{"compound": "potassium gallium hydride", "space_group": "Pnma", "method": "derived from the RPA on formation and cohesion (on PBEsol's orbitals)", "formation energy per hydrogen atom in the random phase approximation [eV]": -0.32}
{"compound": "lithium tetrahydridogallate", "space_group": "Cmcm", "method": "derived from the RPA on formation and cohesion (on PBEsol's orbitals)", "formation energy per hydrogen atom in the random phase approximation [eV]": -0.17}